Calculated properties

r2SCAN+U gives FeVSi2O6 (space group Pbca) an E_f of -2.62 eV atom⁻¹.

DFT-r2SCAN gives a neutral O-site vacancy in ScLiGeO₄ (space group P4₁22) (O-rich) a defect formation enthalpy ΔH_f of 4.30 eV.

DFT-r2SCAN gives Ti4GaC3Sb (space group R3m) a calculated density of 5.81 g cm⁻³, an energy relative to competing phases of 49 meV atom⁻¹, an E_coh of 6.01 eV atom⁻¹ and a total DOS at the Fermi energy of 0.28 per eV per atom.

r2SCAN+rVV10 predicts that ThBa₂As₂Se (space group R3̄m) has an E_f of -1.82 eV atom⁻¹.

DFT-r2SCAN predicts that the (211) face of Ru₂VSc (space group P4/mmm) has a surface energy per unit area of 2.40 J m-2.

r2SCAN+rVV10 gives ZrTiTe4 (space group P2/m) a net spin moment of 0.00 μB/atom.

r2SCAN, from the Fermi surface gives Cu₂SrSi (space group P6₃/mmc) a mean intraband plasma frequency of 5.00 eV.

r2SCAN+rVV10 gives the (100) face of CuThCsPo₃ (space group P2₁/m) a surface energy per unit area of 0.26 J m-2.

r2SCAN+rVV10 predicts that InSr₂O₃Cl (space group P4̄2₁m) has an atomic volume of 17.3 Å³/atom.

r2SCAN+rVV10 predicts that BiLu₂O₂ (space group P3̄m1) has a K_0 of 111 GPa.

DFT-r2SCAN predicts that Co₃Ge₂ (space group R3̄m) has a calculated density of 8.24 g cm⁻³, an energy relative to competing phases of 58 meV atom⁻¹, an E_coh of 4.40 eV atom⁻¹ and a total DOS at the Fermi energy of 0.38 per eV per atom.

r2SCAN+rVV10 gives Ba₅Sb₃ (space group P6₃/mcm) a calculated density of 5.15 g cm⁻³, an energy relative to competing phases of -38 meV atom⁻¹ and an E_coh of 3.70 eV atom⁻¹. As measured, it has a density of 5.25 g/cm³ (Mn5Si3 type, X-ray diffraction).